| Formula | Symmetry | System | Functional | Remark | Result |
|---|---|---|---|---|---|
| cubic ordered In0.25Al0.75P | P-43m, no. 215 | S_P, alloy with ordered site occupancies, growth conditions best suited to forming the defect, μ_S − μ_S(elemental) = -1.44 eV, μ_P − μ_P(elemental) = -0.55 eV | r²SCAN with HSE06 band edges | not checked against measurements | E_form at the VBM (q = +1) -0.91 eV; E_form at the VBM (q = -1) 4.25 eV; defect formation energy with E_F halfway between the VBM and CBM 0.29 eV |
| 3R-molybdenum(IV) sulfide | R3m, no. 160 | Gd_Mo, dopant-favourable growth limit, (Δμ_Gd, Δμ_Mo) = (-6.14, -2.97) eV with respect to the elements | r²SCAN+rVV10 with HSE06 band edges + a hydrogenic model with r²SCAN's band mass | the guest's 4f shell is frozen; not checked against measurements | E_form at the VBM (q = 0) 4.44 eV |
| t-hafnium dioxide | - | H_O, atoms exchanged with reservoirs of the pure elements | HSE06 | not checked against measurements | E_form at the VBM (q = +1) 0.37 eV |
| cubic ordered Ga0.75Al0.25P | P-43m, no. 215 | Pd_Ga, alloy with ordered site occupancies, growth conditions best suited to forming the defect, μ_Pd − μ_Pd(elemental) = -0.74 eV, μ_Ga − μ_Ga(elemental) = -0.68 eV | r²SCAN with HSE06 band edges | not checked against measurements | E_form at the VBM (q = +1) 1.88 eV; E_form at the VBM (q = 0) 2.34 eV; E_form at the VBM (q = -1) 3.43 eV; E_form at the VBM (q = -2) 4.86 eV; E_form at the VBM (q = -3) 7.03 eV; defect formation energy with E_F halfway between the VBM and CBM 2.29 eV |